Simulation summary

Formula; Space group; System; Theory; Remark; Magnetic moment [μ_B/atom]
SnMnLi₂Se₄; I-4, No. 82; -; PBEsol; -; 0.0
Rb2VF4; I4/mmm; -; HSE06; -; 0.0
MnAl2Te4; I-42m; +3.38% shear strain between [001] and [110]; r2SCAN; -; 0.0
Pt₂RuFe; P4/mmm, No. 123; -; PBEsol+SOC; -; 0.9
Na2NiO2; P-3m1; -; PBEsol+U; -; 0.4
TiFe2Sn; Fm-3m; on the lattice of TiRu2Sn; v2-sregTM; doubtful; 0.7
CuK₄P₂S₈; P-1, No. 2; -; EV93; -; 0.1
Al₃FeMn₂; P4/mmm, No. 123; +2.25% [001]/[110] shear strain; PBEsol+SOC; -; 0.7